Compound	Symmetry	System	Functional	Remark	Electron affinity [eV]
cubic Ag₂O(111) slab	Pn-3m, #224	11.1 Å slab	GGA-PBE	-	4.73
GaP	-	(110)-cut slab, thickness ~12 Å, As replacing the outermost P atoms	GGA-PBE	-	3.96
ordered Ga₀.₄Al₀.₆P₀.₈As₀.₂(11-20) slab	R3m, #160	3.9 Å slab	r²SCAN+rVV10	-	3.72
BiSb3Te6	Pm	sheet, 2 layers	HSEsol	-	4.35
chalcopyrite CuAlS2	I-42d	(110) surface, 7.5 Å film	PBE+D3	-	3.73
wulfenite (PbMoO₄)	I4₁/a, #88	(001) facet, 12.0 Å slab	GGA-PBEsol	-	4.49
Li4AgCuSb2	R3m	(11-20) surface, 9.2 Å film	r²SCAN+D4	-	3.00
ordered CuIn₀.₅Al₀.₅O₂(11-20) slab	P-3m1, #164	7.7 Å slab	HSE	-	3.75
rutile GeO2	P42/mnm	(001) surface, 8.7 Å film	SCAN	-	6.38
RbSrCO₃F(11-20) slab	P-6m2, #187	5.3 Å slab	r²SCAN+D3(BJ)	-	1.17
MgO	-	(001)-cut slab, thickness ~8 Å, Zn replacing the outermost Mg atoms	HSE06@PBE	-	3.24
Bi₃SbTe₆	Pm, #6	freestanding sheet, 2-layer slab	DFT-LDA	doubtful	4.00
W₂MoS₃Se₃	-	Br replacing S (Br_S) (site 2 of 3) in a sheet, sublattice concentration 1/9	r²SCAN	-	4.02
ordered Hf₀.₅Ti₀.₅O₂(001) slab	C2/m, #12	21.6 Å slab	r²SCAN	-	3.44
ordered Mg₀.₅Cd₀.₂₅Zn₀.₂₅S(11-20) slab	R-3m, #166	3.7 Å slab	GGA-PBEsol	-	3.62
ordered PbS₀.₂₅Se₀.₅Te₀.₂₅	Cm, #8	freestanding sheet, layer count 1	HSE06@PBE	doubtful	3.12